Calculated properties

Compound, Space group, System, Theory, Remark, Result
Sc2Pt3Sn, "P-3m1, trigonal", -, SevenNet-l3i5 (machine-learned potential), -, bulk modulus 138 GPa
ordered In0.5Al0.5Sb, "Cm, monoclinic", "(010)-oriented surface, 11.2 Å slab", r2SCAN+D3(BJ), -, calculated band gap 0.00 eV
Co5CuGa4, "P4/mmm, tetragonal", "(110)-oriented surface, 8.0 Å slab", PBEsol, -, work function 4.88 eV
ordered In0.6Al0.4Sb, "Cm, monoclinic", "neutral Al-on-In antisite defect (Al_In) (site 1 of 2), 30-atom host supercell", r2SCAN, -, mean outward shift of the defect site's first shell of neighbours -0.124 Å; largest shift of a host atom 0.135 Å
barium cuprate, "P3121, trigonal", "(10-10)-oriented surface, 6.5 Å slab", PBEsol, -, calculated smallest direct gap 0.448 eV
Zr2Ni4ZnAl, P-3m1, "(10-10) surface, 7.0 Å film", HSE06, -, work function 3.72 eV
OsO2Cl2, -, "I-on-Cl substitution (I_Cl) in a sheet, sublattice concentration 1/8", HSE06, "doubtful: the cells may be in different spin or electronic states, so their differences needn't come from the stated change", net spin moment of the cell 7.5 μB
CaMnNiP2, "I-4m2, tetragonal", "neutral vacant Mn site (Va_Mn), 25-atom host supercell", PBEsol, -, mean outward shift of the defect site's first shell of neighbours -0.013 Å; largest shift of a host atom 0.051 Å
Pd2Au3In2, "C2/m, monoclinic", "(100)-oriented surface, 8.6 Å slab", vdW-DF-C09, doubtful, density of states within about 0.2 eV of the Fermi level 0.401 states/eV per atom
B2 NiMn, "Pm-3m, cubic", "Li-on-Mn substitution (Li_Mn), sublattice concentration 1/16", r2SCAN+rVV10, -, density of states within about 0.4 eV of the Fermi level 0.436 states/eV per atom; spin polarisation near the Fermi level -28.57 %; net spin moment of the cell 71.62 μB; largest spin moment on one atom 3.814 μB
Pd8Zn3P2, "Cmmm, orthorhombic", -, r2SCAN, -, volume 15.3 Å³ per atom
sodium sulfite, "P-3, trigonal", "N-on-O substitution (N_O), sublattice concentration 1/18", r2SCAN+rVV10, -, net spin moment of the cell 1 μB; largest spin moment on one atom 0.250 μB
Nb2WMo4, R3m, "Cr substituting for Mo (next to 4 Mo and 4 Nb), 1 in 16", r2SCAN+rVV10, -, density of states within about 0.4 eV of the Fermi level 0.492 states/eV per atom
Sc2ZnO4, "Fd-3m, cubic", "In-on-Zn substitution (In_Zn), sublattice concentration 1/4", LDA, doubtful: it includes the strain energy of another functional's geometry, substitution energy 1.46 eV
Sb6SeTe8, "C2/m, monoclinic", -, r2SCAN+D3(BJ), -, calculated smallest direct gap 0.253 eV
Ta3W2N5, "P-6m2, hexagonal", "neutral vacant N site (Va_N) (site 1 of 3), 40-site supercell, all Δμ = 0 relative to the elemental phases", PBEsol, doubtful, formation energy 1.75 eV
Sn2MnTe4, C2/m, -, HSE12, -, calculated band gap 0.00 eV
ordered CdS0.75Se0.25, "Pm, monoclinic", "neutral vacant Cd site (Va_Cd) (site 4 of 4), 32-site supercell, all Δμ = 0 relative to the elemental phases", HSE06, doubtful: it includes the strain energy of another functional's geometry, formation energy 5.18 eV
brownmillerite Sr2In2O5, Ima2, "K substituting for Sr, 25% K", LDA, -, calculated widest gap near the Fermi level 1.304 eV; calculated gap between filled and empty levels 0.000 eV
Hf2CoAu, "P21/m, monoclinic", -, PBEsol, -, volume 17.4 Å³ per atom
WSTe, "Pmma, orthorhombic", "isolated sheet, 3 ML", r2SCAN, -, ionization energy 4.96 eV
Hf6ZrTi2, "P6/mmm, hexagonal", "(10-10)-oriented surface, 8.4 Å slab", HSEsol, -, calculated band gap 0.00 eV
Cu2Sn3, "R-3c, rhombohedral", "(0001)-oriented surface, 10.5 Å slab", HSE06, -, density of states within about 0.2 eV of the Fermi level 0.391 states/eV per atom
Fe2Ge, "P-62m, hexagonal", "(10-10)-oriented surface, 11.4 Å slab", r2SCAN, -, magnetic moment 1.69 μB per atom